Calculated properties

Formula & System & Theory & Remark & Initial-state In 1s core-level shift (CLS) from the mean In binding energy in the defect-free film [eV] & Initial-state ΔBE(In 1s) vs. the same atom without the defect [eV] \\
\hline
a-InGaZnO$_4$ at a low density of 4.75 g/cm³ & In atom (bonded to 5 O; 3.12 Å from the defect) at interstitial H (charge +1; as a hydroxyl; nearest metals Zn at 2.3 Å, Zn at 2.4 Å, In at 2.6 Å, Zn at 2.7 Å and Ga at 2.9 Å) & r2SCAN & not checked against measurements; a learned potential made the glass; without the cell's charged background, about 0.2 eV higher per unit of positive charge; with the core hole its sign may differ & 0.25 & 0.23 \\